DFT results

Within r2SCAN meta-GGA, Al3 C3 Cr1 (space group #194) is found to have a net spin moment of 0.00 Bohr magnetons per atom.
Na3AgAl4O8 (space group P-4) was studied in r2SCAN meta-GGA, where its net spin moment equals 0.00 Bohr magnetons per atom.